Formula  System  Method  Remark  Result
amorphous ternary oxide containing gallium and zinc in a mole ratio of 5 to 1  O atom (bonded to 3 Ga; 3.06 Å from the defect) at an O vacancy holding one H (charge +1; as H on metal; the missing O was bonded to 2 Ga and 1 Zn; nearest metals Ga at 1.7 Å, Zn at 2.0 Å, Ga at 2.5 Å, Ga at 2.8 Å and Ga at 3.2 Å)  r²SCAN  such values missed their lab check; a learned potential made the glass  quadrupole coupling C_Q of ¹⁷O 5.20 MHz; field-gradient asymmetry η 0.20
amorphous indium gallium zinc oxide with an atomic ratio of In:Ga:Zn = 2:1:3  O atom (bonded to 1 In, 1 Ga and 2 Zn; 2.98 Å from the defect) at an O vacancy with one H 2.6 Å away (charge -1; as H on metal; the missing O was bonded to 3 In and 1 Zn; the metals nearest to the vacant site are In at 1.8 Å, Zn at 2.3 Å, In at 2.3 Å, In at 2.6 Å and Zn at 2.8 Å)  r²SCAN  such values missed their lab check; a learned potential made the glass; it may ionize in a larger cell; metals trap two of the electrons, and in HSE06 such forms are almost never as stable as charge +1; the sign means little, as η is near 1  quadrupole coupling C_Q of ¹⁷O -2.16 MHz; field-gradient asymmetry η 0.97
amorphous In-Ga oxide (In:Ga = 3:1)  O atom (bonded to 3 In and 1 Ga at 1.89 to 2.33 Å), defect-free, quenched sample 7  HSE06 on r2SCAN geometries  such values missed their lab check; a learned potential made the glass  quadrupole coupling C_Q of ¹⁷O -3.28 MHz
amorphous In-Ga oxide (In:Ga = 2:1)  O atom (bonded to 2 In and 1 Ga; 2.91 Å from the defect) at an O vacancy holding two H (charge +2; as one H on metal and a hydroxyl; the missing O was bonded to 2 In and 2 Ga; nearest metals Ga at 1.8 Å, Ga at 1.9 Å, In at 2.7 Å, In at 3.2 Å and Ga at 3.5 Å)  r²SCAN  such values missed their lab check; a learned potential made the glass; includes a lasting rearrangement of the glass  quadrupole coupling C_Q of ¹⁷O 5.67 MHz; field-gradient asymmetry η 0.58
amorphous Ga-Zn oxide (Ga:Zn = 2:1)  O atom (bonded to 2 Ga and 1 Zn; 1.60 Å from the defect) at an O vacancy (charge 0; the missing O was bonded to 3 Ga; nearest metals Ga at 1.4 Å, Ga at 2.2 Å, Ga at 2.8 Å, Zn at 3.3 Å and Ga at 3.3 Å)  r²SCAN  such values missed their lab check; a learned potential made the glass  quadrupole coupling C_Q of ¹⁷O 5.15 MHz; field-gradient asymmetry η 0.36
amorphous ternary oxide containing indium and zinc in a mole ratio of 1 to 5  O atom (bonded to 1 In and 3 Zn; 3.17 Å from the defect) at interstitial H (charge +1; as a hydroxyl; nearest metals Zn at 2.3 Å, Zn at 2.4 Å, Zn at 2.8 Å, Zn at 2.8 Å and Zn at 2.8 Å)  LAK on r2SCAN geometries  such values missed their lab check; a learned potential made the glass  quadrupole coupling C_Q of ¹⁷O -1.52 MHz
amorphous-phase InGaZnO4  O atom (bonded to 2 In and 2 Ga; 2.80 Å from the defect) at an O vacancy with one H 4.1 Å away (charge -1; as H on metal; the missing O was bonded to 2 Ga and 1 Zn; the metals nearest to the vacant site are In at 2.0 Å, In at 2.1 Å, In at 2.4 Å, Ga at 2.8 Å and Ga at 3.5 Å)  HSE06 on r2SCAN geometries  such values missed their lab check; a learned potential made the glass; it may ionize in a larger cell; metals trap two of the electrons, and in HSE06 such forms are almost never as stable as charge +1  quadrupole coupling C_Q of ¹⁷O -2.06 MHz
amorphous In-Zn oxide (In:Zn = 5:1)  O atom (bonded to 3 In; 3.79 Å from the defect) at an O vacancy with one H 3.7 Å away (charge -1; as H on metal; the missing O was bonded to 3 In; the metals nearest to the vacant site are In at 1.9 Å, In at 2.0 Å, In at 2.4 Å, In at 2.7 Å and Zn at 4.0 Å)  LAK on r2SCAN geometries  such values missed their lab check; a learned potential made the glass; the structure isn't a minimum in HSE06; it may ionize in a larger cell; metals trap two of the electrons, and in HSE06 such forms are almost never as stable as charge +1  quadrupole coupling C_Q of ¹⁷O 7.01 MHz